## TiPd6Sb [P4/mmm]
r2SCAN meta-GGA results
quadrupole coupling size (Sb): 29.9 MHz
highest NQR line (Sb): 8.97 MHz

## Cs2ZrMo3O12 [C2/c, #15]
r2SCAN meta-GGA results
quadrupole coupling size (Zr): 15.4 MHz
highest NQR line (Zr): 4.12 MHz

## MnAl2I6Br2 [C2/m, #12]
r2SCAN+U+rVV10 results
quadrupole coupling size (Al): 4.85 MHz
highest NQR line (Al): 1.44 MHz
field gradient Vzz (Br): 30.7 ×10²¹ V/m²
field gradient's asymmetry (Br): 0.04
quadrupole coupling size (Br): 229 MHz
highest NQR line (Br): 114 MHz

## KNaBe2F6 [C2/c, #15]
r2SCAN meta-GGA results
quadrupole coupling size (Na): 2.79 MHz
highest NQR line (Na): 1.40 MHz
field gradient Vzz (Be): -0.43 ×10²¹ V/m²
field gradient's asymmetry (Be): 0.57
quadrupole coupling size (Be): 0.544 MHz
highest NQR line (Be): 0.287 MHz

## NaLiHfF6 [P-31c]
r2SCAN meta-GGA results
quadrupole coupling size (Li): 0.057 MHz
highest NQR line (Li): 0.028 MHz
field gradient Vzz (Hf): 12.7 ×10²¹ V/m²
field gradient's asymmetry (Hf): 0.00
quadrupole coupling size (Hf): 1035 MHz
highest NQR line (Hf): 222 MHz

## Cr3NiB2 [Fmm2, #42]
r2SCAN meta-GGA results
quadrupole coupling size (B): 1.12 MHz
highest NQR line (B): 0.567 MHz

## Hf4AlP [P4/mcc, #124]
r2SCAN meta-GGA results
quadrupole coupling size (Al): 3.57 MHz
highest NQR line (Al): 1.07 MHz
field gradient Vzz (P): 7.37 ×10²¹ V/m²
field gradient's asymmetry (P): 0.00

## Ba4As2S [I-42d]
r2SCAN+rVV10 results
quadrupole coupling size (As): 30.0 MHz
highest NQR line (As): 16.3 MHz
field gradient Vzz (S): 1.90 ×10²¹ V/m²
field gradient's asymmetry (S): 0.00
quadrupole coupling size (S): 3.19 MHz
highest NQR line (S): 1.59 MHz

## SrLa4ON4 [I4/m, #87]
r2SCAN meta-GGA results
quadrupole coupling size (La): 47.2 MHz
highest NQR line (La): 9.79 MHz
field gradient Vzz (O): 0.29 ×10²¹ V/m²
field gradient's asymmetry (O): 0.00
quadrupole coupling size (O): 0.176 MHz
highest NQR line (O): 0.053 MHz

## Ti8MnGa2 [Immm]
r2SCAN meta-GGA results
quadrupole coupling size (Ga): 9.87 MHz
highest NQR line (Ga): 5.46 MHz

## Sc4SiC2Bi [P-6m2, #187]
r2SCAN meta-GGA results
quadrupole coupling size (Bi): 845 MHz
highest NQR line (Bi): 141 MHz

## C12H16Cl4CuN2 [C2/c, #15]
r2SCAN+rVV10 results
quadrupole coupling size (Cu): 79.8 MHz
highest NQR line (Cu): 40.1 MHz

## BaCuZnGa2 [I-4m2, #119]
r2SCAN meta-GGA results
quadrupole coupling size (Cu): 8.20 MHz
highest NQR line (Cu): 4.10 MHz
field gradient Vzz (Ga): 3.51 ×10²¹ V/m²
field gradient's asymmetry (Ga): 0.71
quadrupole coupling size (Ga): 14.5 MHz
highest NQR line (Ga): 7.83 MHz

## KBiZnTe3 [P21/m, #11]
r2SCAN+rVV10 results
quadrupole coupling size (Bi): 67.8 MHz
highest NQR line (Bi): 11.0 MHz
field gradient Vzz (Zn): -1.60 ×10²¹ V/m²
field gradient's asymmetry (Zn): 0.16
quadrupole coupling size (Zn): 4.71 MHz
highest NQR line (Zn): 1.41 MHz

## Ta2NbRuPt2 [Pmma]
r2SCAN meta-GGA results
quadrupole coupling size (Nb): 29.4 MHz
highest NQR line (Nb): 4.91 MHz
field gradient Vzz (Ru): -6.21 ×10²¹ V/m²
field gradient's asymmetry (Ru): 0.16
quadrupole coupling size (Ru): 69.0 MHz
highest NQR line (Ru): 20.6 MHz

## KSrP [Pnma, #62]
r2SCAN+rVV10 results
quadrupole coupling size (Sr): 26.4 MHz
highest NQR line (Sr): 4.32 MHz
field gradient Vzz (P): 0.82 ×10²¹ V/m²
field gradient's asymmetry (P): 0.33

## NaLiNbCl6 [P-31c, #163]
r2SCAN+rVV10 results
quadrupole coupling size (Li): 0.016 MHz
highest NQR line (Li): 0.009 MHz
field gradient Vzz (Nb): 14.1 ×10²¹ V/m²
field gradient's asymmetry (Nb): 0.10
quadrupole coupling size (Nb): 109 MHz
highest NQR line (Nb): 18.2 MHz

## CuNbSe2 [P21/m, #11]
r2SCAN meta-GGA results
quadrupole coupling size (Nb): 24.2 MHz
highest NQR line (Nb): 4.00 MHz

## CsK2MnBr5 [I4/mcm, #140]
r2SCAN+U+rVV10 results
quadrupole coupling size (K): 1.91 MHz
highest NQR line (K): 0.958 MHz
field gradient Vzz (Mn): -2.09 ×10²¹ V/m²
field gradient's asymmetry (Mn): 0.00
quadrupole coupling size (Mn): 16.7 MHz
highest NQR line (Mn): 5.00 MHz

## LaBi2F11 [Ibam, #72]
r2SCAN meta-GGA results
quadrupole coupling size (Bi): 46.2 MHz
highest NQR line (Bi): 7.70 MHz

## Hf2InB2 [Cmmm, #65]
r2SCAN meta-GGA results
quadrupole coupling size (In): 85.6 MHz
highest NQR line (In): 13.9 MHz
field gradient Vzz (B): 0.56 ×10²¹ V/m²
field gradient's asymmetry (B): 0.25
quadrupole coupling size (B): 0.554 MHz
highest NQR line (B): 0.280 MHz

## NiPd6Cu [P4/mmm, #123]
r2SCAN meta-GGA results
quadrupole coupling size (Cu): 1.86 MHz
highest NQR line (Cu): 0.929 MHz

## Mn2TaGa [P4/mmm, #123]
r2SCAN meta-GGA results
quadrupole coupling size (Ta): 1015 MHz
highest NQR line (Ta): 217 MHz
field gradient Vzz (Ga): -6.94 ×10²¹ V/m²
field gradient's asymmetry (Ga): 0.00
quadrupole coupling size (Ga): 28.7 MHz
highest NQR line (Ga): 14.3 MHz

## Rb2TlFeO4 [I-4, #82]
r2SCAN+U results
quadrupole coupling size (O): 5.48 MHz
highest NQR line (O): 1.63 MHz